DFT results

compound	space group	case	method	result
Sn3MoSe2Te6	P3m1	-	r²SCAN+rVV10	DOS within ~0.4 eV of E<sub>F</sub> 0.465 states/eV per atom
BaYPdNiO<sub>5</sub>	P4mm, tetragonal	at a pressure of 5 GPa	r2SCAN meta-GGA	DOS within ~0.2 eV of E<sub>F</sub> 0.259 states/eV per atom